Calculations on neutral interstitial potassium in KNaH$_2$S$_2$ in Pm, No. 6 (36-atom supercell, elemental reference states) with r2SCAN (remark: doubtful: it includes the strain energy of another functional's geometry) yield a formation energy of 0.73 eV.
Calculations on neutral interstitial silicon in diamond cubic elemental silicon in Fd$\bar{3}$m, No. 227 (54-atom supercell, elemental reference states) with SevenNet-l3i5 (machine-learned potential) yield a formation energy of 3.51 eV.
Calculations on a neutral Pt vacancy in Pt2Al3 in P-3m1 (30-atom cell, Al-rich) with PET-MAD-S 1.6 (machine-learned potential) yield a formation energy of 0.56 eV.
Calculations on a neutral sulfur monovacancy in a sheet of palladium disulfide (PdS$_2$) (supercell size: 24 atoms, chemical potential limit: S-rich) with MACE-MPA-0 (machine-learned potential) yield a formation energy of 2.03 eV.
Calculations on a neutral S-on-Ta antisite in a sheet of TaS2 (36-atom cell, S-rich) with r2SCAN (remark: doubtful) yield a formation energy of 1.47 eV.
With PET-OMat-S (machine-learned potential), we obtain for neutral V_Te (site 1 of 2) in trigonal ordered CdS0.25Se0.25Te0.5 in No. 156 (32-atom supercell, referenced to the pure elements) a formation energy of 2.32 eV.
Calculations on a neutral oxygen monovacancy (site 2 of 2) in GaAl$_3$O$_6$ in R3, No. 146 (40-atom supercell, elemental reference states) with SevenNet-l3i5 (machine-learned potential) yield a formation energy of 6.97 eV.
With r²SCAN+rVV10, we obtain for a neutral tellurium-on-molybdenum antisite defect in WMoSe$_3$Te in P3m1, No. 156 (24-atom supercell, elemental reference states) (remark: doubtful: it includes the strain energy of another functional's geometry) a formation energy of 5.61 eV.
Calculations on a neutral oxygen monovacancy in hafnium(IV) silicate (HfSiO$_4$) in F$\bar{4}$3m, No. 216 (24-atom supercell, elemental reference states) with WC (remark: doubtful: it includes the strain energy of another functional's geometry) yield a formation energy of 5.96 eV.
Calculations on a neutral P vacancy in Ga5P2As3 in Cm (30-atom cell, from the pure elements) with PBEsol (remark: doubtful: it relaxed to a cell whose proportions differ from the given one's by over 8%) yield a formation energy of 3.27 eV.
With SCAN, we obtain for a neutral Rh vacancy (site 2 of 2) in Rh3IrO8 in C2/m (24-atom cell, from the pure elements) (remark: doubtful: it includes the strain energy of another functional's geometry) a formation energy of 5.95 eV.
With r²SCAN+D3(BJ), we obtain for a neutral magnesium monovacancy (6-fold site) in alpha-trimagnesium diantimonide (supercell size: 45 atoms, chemical potential limit: Mg-rich) a formation energy of 2.23 eV.
Calculations on a neutral interstitial hydrogen atom in HfTiC$_2$ in R$\bar{3}$m, No. 166 (28-atom supercell, elemental reference states) with PET-OMAD-S (machine-learned potential) yield a formation energy of 0.23 eV.
Calculations on a neutral palladium-on-lutetium antisite defect in LuPd$_3$ in Pm$\bar{3}$m, No. 221 (supercell size: 32 atoms, chemical potential limit: Pd-rich) with MACE-MPA-0 (machine-learned potential) yield a formation energy of 0.20 eV.
Calculations on a neutral nitrogen-on-carbon antisite defect (next to 3 Hf and 3 Ti) in Hf$_3$TiC$_2$N$_2$ in R3m, No. 160 (32-atom supercell, elemental reference states) with PBEsol yield a formation energy of -1.86 eV.
Calculations on a neutral boron monovacancy (site 1 of 2) in LiB$_4$Ge in Pmmm, No. 47 (24-atom supercell, elemental reference states) with PBE yield a formation energy of 1.15 eV.
Calculations on neutral interstitial cesium in CsCl-type caesium hydride in Pm$\bar{3}$m, No. 221 (supercell size: 32 atoms, chemical potential limit: Cs-rich) with MACE-MPA-0 (machine-learned potential) yield a formation energy of 2.66 eV.
With LAK, we obtain for a neutral carbon monovacancy in Ti$_3$CN$_2$ in P$\bar{3}$m1, No. 164 (24-atom supercell, elemental reference states) (remark: doubtful: it includes the strain energy of another functional's geometry) a formation energy of 1.39 eV.
Calculations on a neutral indium monovacancy (site 2 of 2) in In$_2$YAlN$_4$ in P3m1, No. 156 ((0001) biaxial strain ε = +1.5% (indexed on the ordered crystal's axes), 32 atoms per cell, elemental reference states) with PBE yield a formation energy of 5.72 eV.
Calculations on a neutral aluminum-on-gallium antisite defect in Mo$_6$GaAl in Pm$\bar{3}$, No. 200 (32-atom supercell, elemental reference states) with PET-OMAD-S (machine-learned potential) yield a formation energy of -0.18 eV.
Calculations on a neutral selenium-on-molybdenum antisite defect (next to 6 S) in MoSSe in P$\bar{6}$m2, No. 187 (24-atom supercell, elemental reference states) with PBE+D3(BJ) yield a formation energy of 5.77 eV.
Calculations on a neutral antimony monovacancy in Ga$_4$SbAs$_3$ in P$\bar{4}$3m, No. 215 (32-atom supercell, elemental reference states) with PBEsol+D3(BJ) (remark: doubtful: it includes the strain energy of another functional's geometry) yield a formation energy of 3.45 eV.
With PBE, we obtain for a neutral H interstitial in Na3As in P63/mmc (24-atom cell, Na-rich) (remark: doubtful: it includes the strain energy of another functional's geometry) a formation energy of 0.99 eV.
With PBEsol, we obtain for a neutral titanium monovacancy in delta-titanium(III) nitride (supercell size: 32 atoms, chemical potential limit: N-rich) a formation energy of 0.02 eV.
With LDA, we obtain for a neutral silicon monovacancy in dinickel orthosilicate (Ni$_2$SiO$_4$) in Fd$\bar{3}$m, No. 227 (28-atom supercell, elemental reference states) (remark: doubtful: it includes the strain energy of another functional's geometry) a formation energy of 7.29 eV.
Calculations on a neutral Ca-on-Mg antisite in CaMgO4 in P21/c (24-atom cell, from the pure elements) with TPSS (remark: doubtful: it includes the strain energy of another functional's geometry) yield a formation energy of -0.09 eV.
Calculations on a neutral silicon monovacancy (site 2 of 2) in SnSi$_3$Ge$_4$ in P$\bar{4}$m2, No. 115 (32-atom supercell, elemental reference states) with PET-OMat-S (machine-learned potential) yield a formation energy of 2.37 eV.
Calculations on a neutral oxygen monovacancy (site 2 of 6) in HfZr$_3$O$_8$ in Amm2, No. 38 (24-atom supercell, elemental reference states) with PBEsol yield a formation energy of 6.01 eV.
With PBEsol, we obtain for a neutral tantalum monovacancy in WC-type tantalum(III) nitride (supercell size: 36 atoms, chemical potential limit: N-rich) a formation energy of 1.09 eV.
With MACE-MPA-0 (machine-learned potential), we obtain for a neutral strontium monovacancy in SrAg$_2$ in Imma, No. 74 (supercell size: 24 atoms, chemical potential limit: Ag-rich) a formation energy of 1.36 eV.
With SevenNet-0 (machine-learned potential), we obtain for a neutral selenium-on-tellurium antisite defect (next to 1 Cd and 3 Hg) in CdHg$_2$SeTe$_2$ in P3m1, No. 156 (24-atom supercell, elemental reference states) a formation energy of -0.09 eV.
Calculations on a neutral nitrogen monovacancy (site 8 of 12) in In$_4$YGaAl$_6$N$_{12}$ in P1, No. 1 (24-atom supercell, elemental reference states) with PBE (remark: doubtful: it includes the strain energy of another functional's geometry) yield a formation energy of 4.52 eV.